1. Ba4 Fe2 O16 Si3 Zn3 (P2_1, #4): r2SCAN B0 80 GPa
2. Ca1 Fe2 N3 Sc1 (Pmmm, #47): r2SCAN net magnetization 0.00 Bohr magnetons per atom